At the a learned potential, harmonic, on a structure that the potential relaxed and DFT didn't level, cubic Pd2Sb (space group Fm-3m) shows a lowest zone-center optical phonon frequency (MLIP, imaginary shown as negative) of 140 cm-1, a highest zone-centre mode wavenumber from an ML force field neglecting LO/TO splitting of 201 cm-1, a lowest cell-doubling zone-boundary phonon frequency (MLIP, imaginary modes shown as negative) of 34 cm-1, a most negative phonon frequency (MLIP, 0 if no imaginary modes) of -15 cm-1 and a highest phonon frequency from a machine-learned interatomic potential of 205 cm-1.
At the PET-OMAD, harmonic (on a structure that the potential relaxed and DFT didn't) level, tetragonal InBe2AgTe4 (space group I-4) shows a lowest zone-center optical phonon frequency (MLIP, imaginary shown as negative) of 51 cm-1, a highest zone-centre mode wavenumber from an ML force field neglecting LO/TO splitting of 463 cm-1, a lowest cell-doubling zone-boundary phonon frequency (MLIP, imaginary modes shown as negative) of 38 cm-1, a most negative phonon frequency (MLIP, 0 if no imaginary modes) of 0 cm-1, a highest phonon frequency from a machine-learned interatomic potential of 470 cm-1 and a mean phonon frequency ⟨ω⟩ (MLIP) of 187 cm-1.
At the a learned potential, harmonic, on a structure that the potential relaxed and DFT didn't level, orthorhombic RhSc3C4 (space group Immm) (element: Rh) shows a lowest zone-center optical phonon frequency (MLIP, imaginary shown as negative) of 183 cm-1, a highest zone-centre mode wavenumber from an ML force field neglecting LO/TO splitting of 1090 cm-1, a lowest cell-doubling zone-boundary phonon frequency (MLIP, imaginary modes shown as negative) of -113 cm-1, a most negative phonon frequency (MLIP, 0 if no imaginary modes) of -113 cm-1 and a highest phonon frequency from a machine-learned interatomic potential of 1090 cm-1.
According to PET-MAD, harmonic (on a structure that the potential relaxed and DFT didn't), hexagonal Hg3Au2Ca (space group P6/mmm) (element: Ca) has a lowest zone-center optical phonon frequency (MLIP, imaginary shown as negative) of -50 cm-1, a highest zone-centre mode wavenumber from an ML force field neglecting LO/TO splitting of 161 cm-1, a lowest cell-doubling zone-boundary phonon frequency (MLIP, imaginary modes shown as negative) of -50 cm-1, a most negative phonon frequency (MLIP, 0 if no imaginary modes) of -50 cm-1 and a highest phonon frequency from a machine-learned interatomic potential of 172 cm-1.
According to a learned potential, harmonic, on a structure that the potential relaxed and DFT didn't, pyrochlore yttrium digermanate has a lowest zone-center optical phonon frequency (MLIP, imaginary shown as negative) of 96 cm-1, a highest zone-centre mode wavenumber from an ML force field neglecting LO/TO splitting of 781 cm-1, a lowest cell-doubling zone-boundary phonon frequency (MLIP, imaginary modes shown as negative) of 98 cm-1, a most negative phonon frequency (MLIP, 0 if no imaginary modes) of 0 cm-1, a highest phonon frequency from a machine-learned interatomic potential of 807 cm-1 and a mean phonon frequency ⟨ω⟩ (MLIP) of 401 cm-1.
According to a learned potential, harmonic, on a structure that the potential relaxed and DFT didn't, LaLuIClO6 (space group P21/m) (element: I) has a lowest zone-center optical phonon frequency (MLIP, imaginary shown as negative) of 10 cm-1, a highest zone-centre mode wavenumber from an ML force field neglecting LO/TO splitting of 803 cm-1, a lowest cell-doubling zone-boundary phonon frequency (MLIP, imaginary modes shown as negative) of 8 cm-1, a most negative phonon frequency (MLIP, 0 if no imaginary modes) of 0 cm-1, a highest phonon frequency from a machine-learned interatomic potential of 819 cm-1 and a mean phonon frequency ⟨ω⟩ (MLIP) of 350 cm-1.
According to a learned potential, harmonic, on a structure that the potential relaxed and DFT didn't, orthorhombic strontium zincate (SrZnO2) (space group Cmcm) has a lowest zone-center optical phonon frequency (MLIP, imaginary shown as negative) of 11 cm-1, a highest zone-centre mode wavenumber from an ML force field neglecting LO/TO splitting of 681 cm-1, a lowest cell-doubling zone-boundary phonon frequency (MLIP, imaginary modes shown as negative) of -40 cm-1, a most negative phonon frequency (MLIP, 0 if no imaginary modes) of -40 cm-1 and a highest phonon frequency from a machine-learned interatomic potential of 705 cm-1.
At the a learned potential, harmonic, on a structure that the potential relaxed and DFT didn't level, Pb3GeS4 (space group P-1) shows a lowest zone-center optical phonon frequency (MLIP, imaginary shown as negative) of 40 cm-1, a highest zone-centre mode wavenumber from an ML force field neglecting LO/TO splitting of 291 cm-1, a lowest cell-doubling zone-boundary phonon frequency (MLIP, imaginary modes shown as negative) of 27 cm-1, a most negative phonon frequency (MLIP, 0 if no imaginary modes) of 0 cm-1, a highest phonon frequency from a machine-learned interatomic potential of 297 cm-1 and a mean phonon frequency ⟨ω⟩ (MLIP) of 143 cm-1.